According to AK13, Pb substituting for Ga in Na5GaGe2 [P21/m] (1 in 4) has a calculated widest gap near the Fermi level of 0.561 eV and a calculated gap between filled and empty levels of 0.000 eV.

At the DFT-HSE06 level, the Cs_K⁰ defect in tetragonal CuKCs4O2Se [P4/mmm] (36-atom simulation cell) shows a calculated widest gap near the Fermi level of 2.100 eV and a calculated gap between filled and empty levels of 2.100 eV.

At the WC level, a neutral C vacancy (site 1 of 2) in Sc2C3N6 [C2/m] (33-atom cell) shows a calculated widest gap near the Fermi level of 1.596 eV and a calculated gap between filled and empty levels of 0.029 eV.

According to DD-PBE0, vanadium incorporated on the Zr sublattice in monoclinic zirconium oxide [P2_1/c] (site fraction 1/8) has a calculated widest gap near the Fermi level of 3.519 eV, a calculated gap between filled and empty levels of 3.519 eV and a net spin moment of the cell of 1 μB. Experimentally, undoped ZrO2 (monoclinic, P21/c) has a band gap of 5.83 eV (direct).

At the DFT-r2SCAN level, a neutral Se-on-Na antisite in NaAlSe2 [C2/m] (48-atom cell) shows a calculated widest gap near the Fermi level of 1.584 eV and a calculated gap between filled and empty levels of 0.681 eV.

According to DFT-HSE06, the V_O⁰ defect (next to 1 Al, 1 In and 1 Zn) in orthorhombic AlInZnO4 [Cmcm] (28-atom simulation cell) has a calculated widest gap near the Fermi level of 2.687 eV and a calculated gap between filled and empty levels of 2.687 eV.

At the DFT-HSE06 level, the Zn_In defect (site 1 of 2) in triclinic In2HgCu2S5 [P1] (site fraction 1/8) shows a calculated widest gap near the Fermi level of 0.823 eV and a calculated gap between filled and empty levels of 0.000 eV.

According to r2SCANh, a neutral Ga-on-In antisite in InGa4BP6 [P3m1] (48-atom cell) has a calculated widest gap near the Fermi level of 1.107 eV and a calculated gap between filled and empty levels of 1.107 eV.

According to DFT (LDA), the Pb_Si defect in orthorhombic silicon(IV) sulfide (x_Pb = 6.25%) (remark: doubtful: it relaxed to a cell whose proportions differ from the given one's by over 8%) has a calculated widest gap near the Fermi level of 1.408 eV and a calculated gap between filled and empty levels of 1.408 eV.

According to DFT-r2SCAN, the Ga_Zn defect (4-fold site) in tetragonal dizinc titanate [P4_322] (site fraction 1/8) has a calculated widest gap near the Fermi level of 2.330 eV and a calculated gap between filled and empty levels of 0.292 eV. As measured, undoped Zn2TiO4 (cubic inverse spinel, Fd-3m) has an optical gap of 3.56 eV (direct Tauc plot, phase assigned within multiphase powder, diffuse reflectance Tauc plot).

According to vdW-DF-cx, the Nb_Si defect in orthorhombic dibarium silicate [Pnma] (site fraction 1/4) has a calculated widest gap near the Fermi level of 2.939 eV and a calculated gap between filled and empty levels of 0.568 eV.

At the DFT-PBEsol level, Zn substituting for Tl (3-fold site) in LaTl2P2S7 [C2/m] (25% Zn) shows a calculated widest gap near the Fermi level of 1.324 eV and a calculated gap between filled and empty levels of 0.000 eV.